First-principles data

Compound	Case	Theory	Remark	Position of the +3/+2 charge transition level relative to the valence-band maximum of 4H-SiC [eV]	EC − E(+3/+2) for 4H-SiC [eV]	(+3/+2) charge transition level above the a-SiO2 VBM [eV]	Depth of the (+3/+2) defect level below the conduction band edge of amorphous SiO2 [eV]
substitutional Si on the C site near the SiO2/4H-SiC(1-100) interface	at a depth of 2.1 Å in the 4H-SiC from interface 2, site bound to 4 Si	HSE06	one site in one model; one charge is only metastable; includes a wider rearrangement of the stack; its depth differs with its charge; this method missed its lab check	-0.08	3.21	2.42	5.06